crystal  space group  case  theory  average nearest-neighbor distance [Å]  vertical distance between the film's topmost and bottommost nuclei [Å]  shortest nearest-neighbor distance [Å]
In2Ga3N2As3  Imm2  (100) surface, 7.8 Å film  DFT-PBE  2.269  7.557  1.921